Calculated properties

r2SCAN + SOC predicts that C7H5Cl5OTi (space group P-1, triclinic) has a valence-band spin-splitting energy of 0.00 meV, a valence-band spin-splitting constant of 0.00 eV Å, an energy separation of the spin-split conduction bands of 0.00 meV and a conduction-band spin-splitting coefficient α of 0.00 eV Å.
r2SCAN + SOC gives PdC8O2N2H10I2 (space group P-1, triclinic) a valence-band spin-splitting energy of 0.00 meV, a valence-band spin-splitting constant of 0.00 eV Å, an energy separation of the spin-split conduction bands of 0.00 meV and a conduction-band spin-splitting coefficient α of 0.00 eV Å.
r2SCAN + SOC gives Br6 K1 Na2 Tl3 (space group C2/m, monoclinic) a valence-band spin-splitting energy of 0.00 meV, a valence-band spin-splitting constant of 0.00 eV Å, an energy separation of the spin-split conduction bands of 0.00 meV and a conduction-band spin-splitting coefficient α of 0.00 eV Å.
r2SCAN + SOC gives Au1 Rb1 Se2 (space group Cmcm, orthorhombic) a valence-band spin-splitting energy of 0.00 meV, a valence-band spin-splitting constant of 0.00 eV Å, an energy separation of the spin-split conduction bands of 0.00 meV and a conduction-band spin-splitting coefficient α of 0.00 eV Å.
r2SCAN + SOC gives Hg2 Rb1 Se4 Tl1 (space group I222, orthorhombic) a valence-band spin-splitting energy of 15 meV, an energy separation of the spin-split conduction bands of 0.00 meV and a conduction-band spin-splitting coefficient α of 0.16 eV Å.
r2SCAN + SOC gives CsP4N7 (space group Pnma) a valence-band spin-splitting energy of 0.00 meV, a valence-band spin-splitting constant of 0.00 eV Å, an energy separation of the spin-split conduction bands of 0.00 meV and a conduction-band spin-splitting coefficient α of 0.00 eV Å.
r2SCAN + SOC gives K2 O3 Zn2 (space group P21/c, monoclinic) a valence-band spin-splitting energy of 0.00 meV, a valence-band spin-splitting constant of 0.00 eV Å, an energy separation of the spin-split conduction bands of 0.00 meV and a conduction-band spin-splitting coefficient α of 0.00 eV Å.
r2SCAN + SOC predicts that Bi3Mg2Nb3O14 (space group R-3m) has a valence-band spin-splitting energy of 0.00 meV, a valence-band spin-splitting constant of 0.00 eV Å, an energy separation of the spin-split conduction bands of 0.00 meV and a conduction-band spin-splitting coefficient α of 0.00 eV Å.
r2SCAN + SOC gives AgAuC4S4O12F12 (space group C2/c) a valence-band spin-splitting energy of 0.00 meV, a valence-band spin-splitting constant of 0.00 eV Å, an energy separation of the spin-split conduction bands of 0.00 meV and a conduction-band spin-splitting coefficient α of 0.00 eV Å.
r2SCAN + SOC predicts that Cs3 Rb3 Se4 Te2 (space group P-62m, hexagonal) has a valence-band spin-splitting energy of 0.00 meV and an energy separation of the spin-split conduction bands of 0.00 meV.
r2SCAN + SOC gives K2Ta2O3F6 (space group Pnma) a valence-band spin-splitting energy of 0.00 meV, a valence-band spin-splitting constant of 0.00 eV Å, an energy separation of the spin-split conduction bands of 0.00 meV and a conduction-band spin-splitting coefficient α of 0.00 eV Å.
r2SCAN + SOC predicts that Na2Y(CO3)2(OH) (space group C2/c, monoclinic) has a valence-band spin-splitting energy of 0.00 meV, a valence-band spin-splitting constant of 0.00 eV Å, an energy separation of the spin-split conduction bands of 0.00 meV and a conduction-band spin-splitting coefficient α of 0.00 eV Å.
r2SCAN + SOC gives Li3SrTcN3 (space group R-3) a valence-band spin-splitting energy of 0.00 meV, a valence-band spin-splitting constant of 0.00 eV Å, an energy separation of the spin-split conduction bands of 0.00 meV and a conduction-band spin-splitting coefficient α of 0.00 eV Å.
r2SCAN + SOC gives Au1 Br6 Tl1 (space group P-1, triclinic) a valence-band spin-splitting energy of 0.00 meV, a valence-band spin-splitting constant of 0.00 eV Å, an energy separation of the spin-split conduction bands of 0.00 meV and a conduction-band spin-splitting coefficient α of 0.00 eV Å.
r2SCAN + SOC gives K2 Na2 O6 Os1 (space group C2/m, monoclinic) a valence-band spin-splitting energy of 0.00 meV, a valence-band spin-splitting constant of 0.00 eV Å, an energy separation of the spin-split conduction bands of 0.00 meV and a conduction-band spin-splitting coefficient α of 0.00 eV Å.
r2SCAN + SOC predicts that Be1 H6 K1 Rh1 (space group P312, trigonal) has a valence-band spin-splitting energy of 67 meV and an energy separation of the spin-split conduction bands of 49 meV.